Simulation summary

At the HSE06 level, NaB6C6N12H30I [R-3] shows a calculated least direct gap of 5.35 eV, a calculated band gap with spin-orbit coupling of 5.14 eV and a calculated least direct gap with spin-orbit coupling of 5.14 eV.